DFT results

At the DD-PBE0 level, N on O's site in amorphous InGaZnO4 (cooled at 270 K/ps) (at an O site originally bonded to Zn at 1.89 Å, Zn at 1.95 Å, Zn at 2.10 Å, In at 2.17 Å) (remark: a learned potential made the glass; not checked against measurements, and a related check on crystals missed; one site in one model) shows a reaction energy for filling the oxygen vacancy with ½N2 (charge state 0 → -1, Fermi level at the CBM, negative if favorable) of -0.33 eV and a reaction energy for filling the oxygen vacancy with ½N2 (charge state +2 → -1, Fermi level at the CBM, negative if favorable) of -1.72 eV.